First-principles data

Calculations on Al(CH₃)₃Cl_ads + Rh(PF₃)₂_ads → Rh(CH₃)(PF₃)₂_ads + Al(CH₃)₂Cl_ads over Rh(100) with optB88-vdW//rev-vdW-DF2 (remark: the same calculation in rev-vdW-DF2 missed its lab check; a ligand is bound by another atom than usual; only an estimate, as no saddle converged) yield an activation barrier from the separately adsorbed reactants of 0.61 eV.
Calculations on the gas-phase ligand exchange HfI4 + Zn(C2H5)2 → Hf(C2H5)I3 + Zn(C2H5)I with r²SCAN-D4//ωB97X-D3(BJ) (remark: not checked against measurements) yield a reaction enthalpy at 298 K of -7.7 kJ/mol.
With RPBE//r²SCAN+rVV10, we obtain for the ligand transfer F* + HI → I* + HF, which hands I to a top Al atom (originally bonded to 6 F) on α-AlF3(01-12) at its sixfold site (1.92 nm² cell) (remark: not checked against measurements) an adsorption energy before reaction (negative if bound) of -0.12 eV, a reaction energy (from the separated reactants to the separated products) of 0.65 eV, a reaction energy (from the separated reactants to the adsorbed products, before desorption) of -0.19 eV and a desorption energy of the gaseous product of 0.84 eV.
Calculations on the reaction CH2C(O)CHC(CH2)O* → CH2C(O)CHC(CH)O* + H* on Ir(100) with rev-vdW-DF2 yield a C-H distance in the transition state (breaking bond) of 1.48 Å, a magnitude of the transition state's imaginary frequency (rigid slab) of 770 cm-1, a net Bader charge on the adsorbate in the transition state of -0.89 e and a zero-point correction to the forward barrier of -0.15 eV.